MgSb2Se2S2 (Pnma), (001) surface
functional: r2SCAN
γ$_{surf}$: 0.2 J m-2

GeTi$_3$ (001) (No. 63)
functional: r2SCAN
γ$_{surf}$: 1.9 J m-2